Computed values

NaBaP (P-62m, hexagonal) / r2SCAN+rVV10 / E_form: -0.99 eV/atom
AgSn₂IrS₆ (C2/m, monoclinic) / r2SCAN+rVV10 / volume: 21.5 Å³/atom
CuSiO₂F₂ (P2₁/m, monoclinic) / r2SCAN+rVV10 / shear elastic modulus: 20 GPa / Young modulus: 50 GPa
BaY₂Se₄ (C2/m, monoclinic) / HSEsol / E_form: -2.23 eV/atom
Cs₂NiI₄ (I4/mmm, tetragonal) / r2SCAN+rVV10 / lowest energy among non-FM spin configurations, referenced to FM: -209 meV per magnetic atom
Ti₂SeS₂ (Immm, orthorhombic), double counting: fixed, kelvin: 600 / PBEsol+DMFT at 600 K with a fixed double counting, paramagnetic / charge gap of the paramagnetic DMFT solution: 0.0 eV / DMFT mass enhancement: 1.3 / DMFT Sommerfeld coefficient per mole of formula units: 9.8 mJ/(mol K²) / maximum persistent local moment μ_loc (one Cartesian component, paramagnetic DMFT): 0.2 μB / largest instantaneous local magnetic moment along one axis from DMFT: 1.56 μB
RbBaNb₂S₆ (P-3m1, trigonal) / HSE06 / theoretical band gap: 0.32 eV
GaGe₂ (Imm2, orthorhombic) / r2SCAN / E_form: 0.10 eV/atom
BaOs₄B₄ (P4₂/n, tetragonal) / PBE / E_form: -0.15 eV/atom
Rb₂VBr₄Cl₂ (I4/mmm, tetragonal) / r2SCAN+rVV10 / net spin moment: 0.00 μB/atom
Zr₂Ta₃Os₃Ir₂ (Immm, orthorhombic) / PBE / net spin moment: 0.00 μB/atom
K₃BSe₃ (P2₁/m, monoclinic) / r2SCAN+rVV10 / E_form: -1.07 eV/atom
U₄HfN₅ (I4/mmm, tetragonal) / r2SCAN / maximum atomic magnetic moment μ_max: 1.32 μB / volume magnetization μ0M: 0.00 T / Fermi-level spin polarization magnitude: 0.0 % / lowest energy among non-FM spin configurations, referenced to FM: -4.7 meV per magnetic atom
Tl2PbMo2O8 (R-3m) / r2SCAN / volume: 17.6 Å³/atom
Pb₂HfSe₄ (Pbam, orthorhombic) / HSE06+D3 / net spin moment: 0.00 μB/atom
KTaS3 (P63mc) / HSE06 / theoretical band gap: 0.62 eV
Ti₉O (Cm, monoclinic) / PBE / E_form: -0.54 eV/atom
kesterite-type Cu₂MnSnSe₄ / r2SCAN+rVV10 / calculated density: 5.49 g/cm^3 / energy above the convex hull of competing phases: 20 meV per atom; vs experimental value: Cu2MnSnSe4 (tetragonal, I-42m): density 5.42 g/cm³ (X-ray density)
C₄H₄I₂ (P-1, triclinic) / r2SCAN+D4 / calculated density: 3.03 g/cm^3 / energy above the convex hull of competing phases: 296 meV per atom
Cs2NiSbP (P21/m) / r2SCAN / calculated density: 4.66 g/cm^3 / energy above the convex hull of competing phases: 101 meV per atom / cohesive energy per atom: 2.89 eV/atom
W2CoNiSi2 (Amm2) / r2SCAN / shear elastic modulus: 170.6 GPa / Young modulus: 430 GPa
Heusler Pd₂MnAl (Fm-3m, cubic) / r2SCAN (remark: the magnetic order is undecided) / maximum atomic magnetic moment μ_max: 4.07 μB / volume magnetization μ0M: 0.88 T / Fermi-level spin polarization magnitude: 19 % / lowest energy among non-FM spin configurations, referenced to FM: 1 meV per magnetic atom; vs experimental value: Pd2MnAl (cubic, Pm-3m): ordered moment 4.4 μB (for Mn, 4.2 K)
K₂MnPdI₆ (P2₁/c, monoclinic) / r2SCAN+rVV10 / net spin moment: 0.00 μB/atom
BeB₂ (P6₃/mmc, hexagonal) / r2SCAN+rVV10 / volume: 6.5 Å³/atom
AgMnO2 (C2/m) / r2SCAN / calculated density: 6.48 g/cm^3 / cohesive energy per atom: 4.37 eV/atom
RbCdBr₃ (Pm-3m, cubic), start: HSE06 / G₀W₀@HSE06 / minimum direct G0W0 band gap (HSE06 starting point): 3.98 eV / difference between the lowest direct and fundamental band gaps (E_dir − Eg) from G₀W₀ on top of HSE06: 0.78 eV
K₆BiH₂I (Fm-3m, cubic) / r2SCAN+rVV10 / net spin moment: 0.00 μB/atom
FeGe2As (I212121) / r2SCAN / theoretical band gap: 0.00 eV
Hg₂GaWO₆ (Imm2, orthorhombic), no spin / r2SCAN / theoretical Eg (direct): 1.54 eV
Li₃Ga₂AlO₆ (C2/m, monoclinic) / G0W0 with the Bethe-Salpeter equation (from r2SCAN) (remark: estimated for the indirect exciton, with the direct one at 7.39 eV) / theoretical optical bandgap at the G0W0/BSE level: 7.07 eV
CH3I (Pnma) / r2SCAN+rVV10 / net spin moment: 0.00 μB/atom
CsMnF₅ (Immm, orthorhombic) / r2SCAN+U / E_form: -2.74 eV/atom